{"compound": "reaction of HCl with GeH2(SiH3)–SiH3 (model compound for SiGe) that cleaves the Ge–Si linkage in aqueous solution", "system": "adduct-free direct pathway, 1 M etchant as a preformed complex, 3 added explicit waters", "method": "ωB97M-V/C-PCM//B3LYP-D4", "remark": "this method missed its lab check", "ΔG of the reactant complex vs. separated reactants (25 °C) [kJ/mol]": 37.6, "free-energy barrier from the separated reactants for Ge–Cl bond formation and Ge–Si bond cleavage with hydrogen transfer at 25 °C [kJ/mol]": 162.2, "Gibbs free energy of the product complex relative to the separated reactants at 25 °C [kJ/mol]": 1.6}
{"compound": "aqueous-phase peracetic acid oxidation of the Ge-Si bond in a GeH(GeH3)2-SiH3 cluster representing SiGe", "system": "one-step oxidation, [etchant] = 1 M, 3 extra explicit H2O", "method": "PBE0-D3(BJ)/SMD//B3LYP-D4", "remark": "this method missed its lab check", "ΔG of the reactant complex vs. separated reactants (25 °C) [kJ/mol]": 19.4, "Gibbs energy of the transition state relative to the separated reactants (Ge-O forms, Si-O forms, Ge-Si breaks, O-O breaks and 4 H transfers, 25 °C) [kJ/mol]": 96.4, "Gibbs free energy of the product complex relative to the separated reactants at 25 °C [kJ/mol]": -378.0}
{"compound": "the aqueous cleavage of the Si-O bond of Si(OH)-O at a corner of the cage Si4O6, whose other corners bear H (a cluster model of SiO2) by HF2⁻", "system": "3 further explicit waters, etchant at 1 mol/L, associative path", "method": "r2SCAN-D4/SMD//B3LYP-D4", "remark": "this method missed its lab check", "ΔG of the reactant complex vs. separated reactants (25 °C) [kJ/mol]": 5.7, "relative Gibbs energy of TS1 (Si-F formation, 25 °C, separated reactants taken as zero) [kJ/mol]": 26.3, "relative Gibbs energy of the intermediate adduct (25 °C, separated reactants taken as zero) [kJ/mol]": 1.2, "relative free energy of TS2 at 25 °C (Si-O cleavage, separated reactants taken as zero) [kJ/mol]": 12.4, "Gibbs free energy of the product complex relative to the separated reactants at 25 °C [kJ/mol]": -72.8}
{"compound": "H3O⁺-assisted hydrolysis of Al(OH)2(H2O)–NHAl(OH)2(H2O) (a cluster mimicking AlN) at the Al–N bond in water", "system": "reactants plus 3 explicit H2O, etchant conc. 1 M, hydrolysis route", "method": "DLPNO-CCSD(T)/CBS//B3LYP-D4 plus ωB97M-V/SMD solvation", "remark": "this method missed its lab check; includes the metal's uptake of water; the metal may hold too few waters; forms with a further bridge, which can be much lower, were left out", "ΔG of the reactant complex vs. separated reactants (25 °C) [kJ/mol]": -25.7, "Gibbs energy of the activated complex for aluminum–nitrogen bond rupture minus that of the isolated reactants at 25 °C [kJ/mol]": 38.6, "Gibbs free energy of the product complex relative to the separated reactants at 25 °C [kJ/mol]": -58.5}